DFT results

a-SiO<sub>2</sub> (4.1 OH/nm²), gain peak (mostly the antisymmetric deformation of CH3 bonded to N) in the infrared difference spectrum (after less before, reacting groups only, field normal to the surface, 20 cm-1 line width) of the step O-H* + SiMe3(NMe2) → O-SiMe2(NMe2)* + CH4, 1.5 nm² cell by r2SCAN+rVV10 (remark: not checked against measurements; one small patch, and a learned potential made the glass; noisy force constants; the product may have lower forms) -> IR intensity increase ΔI per cell, as one line of the same peak height 7.3 km/mol
Mg substituting for one Si atom at a depth of 2.7 Å in Si-terminated IrSi(011), axes b < a < c by RPBE on rescaled rev-vdW-DF2 geometries (remark: the same calculation in rev-vdW-DF2 missed its lab check on pure metals) -> ΔE<sub>sub</sub> (Mg from Mg(s), Si to Si(s)) 1.21 eV